First-principles data

Within LAK on r²SCAN geometries, a Zn atom (bonded to 4 O at 1.95 to 2.08 Å) in low-density a-InGaZnO$_{4}$ (ρ = 5.24 g/cm³) (defect-free, quenched sample 1) (remark: such values missed their lab check; a learned potential made the glass) is found to have a ⁶⁷Zn quadrupole coupling constant (C_Q) of -19.9 MHz.